{"formula": "NiHf2Si2", "sg": "C2/m", "case": "(010) surface plane, 7.7 Å thick", "xc": "HSE", "remark": "doubtful: it includes the strain energy of another functional's geometry", "γ_surf [J m⁻²]": 2.57}
{"formula": "Pt2B", "sg": "P63/mmc", "case": "Mg substituting for Pt, 1 in 16", "xc": "r²SCAN", "a-axis length [Å]": 2.953, "cell length c [Å]": 10.27, "avg. dopant–NN distance (3 neighbors) [Å]": 2.533, "change in average atomic volume [%]": 1.099}
{"formula": "YMn4Al8", "sg": "I4/mmm", "case": "neutral Y-on-Al antisite (12-fold site), 26-atom cell, from the pure elements", "xc": "r2SCAN+rVV10", "E_form [eV]": 3.02}
{"formula": "Zr4O4TeS3", "sg": "I4mm", "xc": "r2SCAN+D3(BJ)", "remark": "doubtful", "me* [m₀]": 0.43}
{"formula": "Ta4Mo3", "sg": "R-3m", "case": "(0001) surface, 19.6 Å film", "xc": "r2SCAN-L", "DOS near EF (about ±0.2 eV) [states/eV per atom]": 0.820}
{"formula": "SiSn", "sg": "Imm2", "case": "neutral Sn vacancy (site 3 of 5), 30-atom cell", "xc": "vdW-DF3-opt2", "calculated energy gap between occupied and unoccupied states [eV]": 0.000}
{"formula": "NpOSe", "sg": "P4/nmm", "case": "(100) surface plane, 9.5 Å thick", "xc": "PBEsol+U", "electron affinity χ [eV]": 4.78}
{"formula": "CrP4", "case": "(001) film, about 11 Å thick, with As for the outermost P", "xc": "GGA-PBEsol", "E_vac − EF [eV]": 5.00}
{"formula": "CaYPd6", "sg": "P4/mmm", "case": "neutral Y vacancy, 32-atom cell, from the pure elements", "xc": "GGA-PBEsol", "E_form [eV]": 5.46}
{"formula": "AuNbTa4", "sg": "Amm2", "xc": "HSE", "formation energy from the elements [eV atom⁻¹]": -0.05}
{"formula": "Chevrel-phase Mo3Te4", "case": "Cu substitutional on Mo (Cu_Mo), site fraction 1/12", "xc": "HSE", "remark": "doubtful: the cell isn't fully relaxed", "energy of substitution [eV]": 1.18}
{"formula": "Bi4Ag3YBa2", "sg": "P-4m2", "xc": "TM", "DOS near EF (about ±0.4 eV) [states/eV per atom]": 0.425}
{"formula": "wurtzite InP", "sg": "P63mc", "case": "Li substituting for In, 1 in 18", "xc": "PET-OMat-S (machine-learned potential)", "energy of substitution [eV]": 1.06}
{"formula": "In2Mg2Ca2Ba", "sg": "R-3m", "case": "(11-20) surface plane, 7.6 Å thick", "xc": "HSE", "E_vac − EF [eV]": 3.26}
{"formula": "CuNbO3", "sg": "P-1", "case": "(010) surface, 18.0 Å film", "xc": "HSE", "calculated band gap Eg [eV]": 2.21, "experiment": "bulk CuNbO3 (C2/m): band gap 2.0 eV (approximate value)"}
{"formula": "IrGeSe", "sg": "P21", "case": "(100) surface plane, 11.2 Å thick", "xc": "rev-vdW-DF2", "calculated band gap Eg [eV]": 0.00}
{"formula": "CaSr2P4", "sg": "Fdd2", "case": "(010) surface plane, 12.8 Å thick", "xc": "SCAN", "remark": "doubtful: it includes the strain energy of another functional's geometry", "γ_surf [J m⁻²]": 0.58}
{"formula": "Hf8B3C5", "sg": "I4/mmm", "xc": "MACE-MPA-0 (machine-learned potential)", "formation energy from the elements [eV atom⁻¹]": -0.76}
{"formula": "W3Ta3Al2", "sg": "Pmm2", "xc": "GGA-PBEsol", "bulk elastic modulus [GPa]": 226}
{"formula": "Ga2S2Te", "sg": "I41md", "case": "W substitutional on Ga (W_Ga), site fraction 1/16", "xc": "r2SCAN+D3(BJ)", "remark": "doubtful: a missing or small moment may come from starting with too little spin, or none", "total magnetization of the cell [μ_B]": 1, "largest on-site spin moment [μ_B]": 0.543}
{"formula": "Ag3Cu2", "sg": "R-3m", "case": "(10-11) surface, 12.0 Å film", "xc": "GGA-PBEsol", "DOS near EF (about ±0.2 eV) [states/eV per atom]": 0.300}
{"formula": "MnY2AsO8", "sg": "I-4m2", "case": "(100) surface plane, 10.6 Å thick", "xc": "r2SCAN+rVV10", "remark": "doubtful: it includes the strain energy of another functional's geometry", "γ_surf [J m⁻²]": 0.80}
{"formula": "LuLa3O6", "sg": "Pm", "case": "neutral La vacancy defect (Vac_La) (site 1 of 3), simulation box of 30 atoms", "xc": "DD-r2SCANH", "remark": "doubtful", "calculated width of the largest electronic gap close to EF [eV]": 3.153}
{"formula": "Co2TaB4", "sg": "Immm", "case": "neutral Ta vacancy defect (Vac_Ta), simulation box of 35 atoms", "xc": "PBEsol+DMFT", "maximum long-time d-shell magnetic moment in the paramagnetic phase [μ_B]": 0.160, "largest instantaneous d-shell magnetic moment [μ_B]": 1.433}